formula; space group; method; energy separation between the two highest valence bands [eV]
Rb2BeCl4; P21/m; r²SCAN+rVV10; 0.02
orthorhombic InSe₂O₅F; #20; r2SCAN meta-GGA; 0.00
CsK2NbO4; I-42m; r2SCAN meta-GGA; 0.00
orthorhombic BaLa₂S₄; #63; r²SCAN+rVV10; 0.04
orthorhombic La₂Nd₂O₄Se₃; #38; r2SCAN meta-GGA; 0.01
orthorhombic Li₂CuAsO₄; #31; r2SCAN meta-GGA; 0.00
Na6CaBr8; Fm-3m; r²SCAN+rVV10; 0.00
RaGa2Br8; C2/m; r²SCAN+rVV10; 0.05